DFT results

| crystal | space group | system | method | remark | Mn displacement from the ideal lattice site [angstrom] |
|---|---|---|---|---|---|
| 3C-SiC | F-43m | Mn on Si's site, neutral, 3 unpaired electrons | r²SCAN | rough, as its electronic state depends on the k-points | 0.02 |